Computed values

Crystal & Symmetry & Case & Theory & Remark & Result \\
\hline
Al1 As6 B5 & No. 38 & - & DFT (LDA) & doubtful & density of electronic states g(E) within roughly 0.4 eV on either side of the Fermi level 0.067 states/eV per atom \\
Al2 N1 V3 & No. 213 & biaxially strained by +2% in the (001) plane & DFT-PBEsol & - & density of electronic states g(E) within roughly 0.4 eV on either side of the Fermi level 0.628 states/eV per atom; energy relative to the unstrained structure 11.22 meV/atom; average in-plane stress (σxx + σyy)/2 (tensile > 0) 7.513 GPa \\